Formula & System & Theory & Remark & Result \\
\hline
CH$_{3}$C(CH$_{3}$)NH(ads) → CH$_{3}$C(CH$_{3}$)N(ads) + H(ads) on CoSi(100) with mixed Co/Si termination & - & RPBE//rev-vdW-DF2 & not checked against measurements & reaction energy relative to isolated adsorbed species, without coadsorbate interactions -0.08 eV \\
TiF$_{2}$(ad) + H(ad) → TiF(ad) + HF(ad) on TiSi$_{2}$(021) (C49 phase, Si termination, a < c < b) & - & rev-vdW-DF2 & this method puts whole depositions too far uphill; the surface itself rearranges & reaction energy relative to isolated adsorbed species, without coadsorbate interactions 1.49 eV \\
Cu(100) with 3.9×10¹⁴ Br/cm² on its terrace & etch step *CuBr + *Br → CuBr2(g) (the Cu is an adatom, and takes Br from the terrace), periodic surface cell, 1.01 nm² in area & RPBE//r²SCAN+rVV10 & not checked against measurements; the open-shell product is less sure & reaction energy including product desorption 1.76 eV; product desorption energy 1.99 eV \\
reaction W((CH3)3CN)(N(CH3)2)2* → W((CH3)3CN)(N(CH3)2)* + N(CH3)2* on W(110) & - & r²SCAN+rVV10//rev-vdW-DF2 & this method puts whole depositions too far uphill & reaction energy relative to isolated adsorbed species, without coadsorbate interactions -0.49 eV \\
Al(CH$_{3}$)$_{3}$Cl* + Rh(PF$_{3}$)$_{2}$* → Rh(CH$_{3}$)(PF$_{3}$)$_{2}$* + Al(CH$_{3}$)$_{2}$Cl* on Rh(111) & - & rev-vdW-DF2 & this method puts whole depositions too far uphill; a pose with a barely broken bond is lower & reaction energy relative to isolated adsorbed species, without coadsorbate interactions -1.22 eV \\
the reaction CH3C(C)C(CH)(CH3)O* + O* → CH3C(C)C(C)(CH3)O* + OH* on Ru(0001) & - & RPBE//rev-vdW-DF2 & not checked against measurements & reaction energy relative to isolated adsorbed species, without coadsorbate interactions 0.32 eV \\
NH$_{2}$/NH-terminated amorphous Si$_{3}$N$_{4}$ (4.3 NH$_{2}$/nm², 4.3 NH/nm²) & reaction RuCpEt(CO)2 → Ru(C5H5)Et(CO)* + CO (RuCpEt(CO)2 = dicarbonyl(cyclopentadienyl)(ethyl)ruthenium) at a full inhibitor layer of acetylacetone (enol) (bound by Hacac + NH2* → C5H7O2* + NH3; 3.4 per nm²), less one molecule per cell,, 1.16 nm² of surface per supercell & rev-vdW-DF2//r²SCAN+rVV10 & not checked against measurements; its edge-sharing tetrahedra may be unusually reactive; one patch of a glass that a learned potential made; the slab has a lower form & E(adsorbed products) − E(separated reactants) 2.30 eV; overall energy change of reaction from isolated reactants to isolated products 2.35 eV \\
amorphous SiO$_{2}$ with a methylated surface, used as a model of SiOCH, having 2.8 Si-CH$_{3}$ and 1.4 OH per square nanometer & reaction Mo(MeCp)(CO)2(NO) → Mo(MeCp)(CO)(NO)* + CO (Mo(MeCp)(CO)2(NO) = dicarbonyl(methylcyclopentadienyl)(nitrosyl)molybdenum), 1.45 nm² of surface per supercell & r²SCAN+rVV10 & not checked against measurements; one patch of a glass that a learned potential made; the slab may have a lower form & overall energy change of reaction from isolated reactants to isolated products 1.21 eV \\
reaction Ir(EtCp)(CO)2* → Ir(CO)2* + (EtCp)* on Ir(111) & - & RPBE//rev-vdW-DF2 & this method puts whole depositions too far uphill & reaction energy relative to isolated adsorbed species, without coadsorbate interactions -0.48 eV \\
the reaction Al(acac)* → Al* + acac* on Al/Sc-terminated Al3Sc(111) & acac: acetylacetonate & r²SCAN+rVV10//rev-vdW-DF2 & this method puts whole depositions too far uphill & reaction energy relative to isolated adsorbed species, without coadsorbate interactions -0.09 eV \\
reaction SiI$_{3}$CH$_{2}$CHCH$_{2}$* → CH$_{2}$CHCH$_{2}$* + SiI$_{3}$* on Si-terminated IrSi(011) (axes b < a < c) & - & optB88-vdW//rev-vdW-DF2 & not checked against measurements & reaction energy relative to isolated adsorbed species, without coadsorbate interactions -1.37 eV \\
dissociation of adsorbed SiHBr$_{3}$ into SiBr$_{3}$* and H* on Si-terminated Mo$_{3}$Si(110) & - & rev-vdW-DF2 & not checked against measurements & reaction energy relative to isolated adsorbed species, without coadsorbate interactions -1.19 eV \\